Simulation summary

compound	system	functional	remark	step formation energy per period (chemical potentials midway between the pure elements' limits) [meV]	step formation energy per length (chemical potentials midway between the pure elements' limits) [meV/Å]	step formation energy per period (Co-rich, at pure Co's chemical potential) [meV]	step formation energy per period (Si-rich, at pure Si's chemical potential) [meV]
cobalt disilicide (CoSi$_2$)	{100}-microfaceted close-packed step (A step) on the (111) surface, fluorite structure, unreconstructed, terrace ending in a whole Si-Co-Si layer, one layer high, from the vicinal (335) surface with terraces 11.9 Å wide, third lowest-energy edge termination in PBEsol at midway chemical potentials, whose least coordinated atom is Co with 4 neighbours, with 1 fewer Si atom per period than the crystal and its terraces would have	LDA on rescaled PBEsol geometries	the same calculation in r2SCAN+rVV10 missed its lab check	1625	434.6	1163	2086